## Na₂MgSiO₄ (Pc, no. 7), at 600 K
r2SCAN results
a-axis κ_ph within one 100 nm crystallite: 2.6 W/m·K
lattice thermal conductivity along the b axis within a single 100 nm grain: 2.2 W/m·K
intragrain lattice thermal conductivity along c for a grain size of 100 nm: 2.9 W/m·K